DFT results

| crystal | space group | theory | remark | result |
|---|---|---|---|---|
| FeRhO4 | #109 | r²SCAN+U | - | net magnetic moment 0.50 μB per atom |
| La2MgFeO6 | P21/c | GGA-PBE | - | formation energy -2.64 eV per atom |
| SmAu2Ge2 | #139 | GGA-PBEsol | 4f moments left out | net magnetic moment 0.00 μB per atom |
| Cs3TlTeS | #11 | optB86b-vdW | - | formation energy -0.94 eV per atom |
| Er2Co3Al9 | #63 | r2SCAN meta-GGA | - | shear modulus 85.9 GPa; Young's modulus 209 GPa |
| Cs2SrCaH6 | #225 | G0W0 with the Bethe-Salpeter equation (from r²SCAN) | - | calculated optical gap by G0W0 and the Bethe-Salpeter equation 5.01 eV; energy of the lowest direct exciton by G0W0 and the Bethe-Salpeter equation 5.01 eV; calculated binding energy of the exciton that the optical gap counts 0.63 eV |
| Na4AuB3O6 | #229 | GGA-PBE | - | volume 19.0 Å³ per atom |
| Tl4TeO5 | #4 | r²SCAN+rVV10 | - | formation energy -0.96 eV per atom |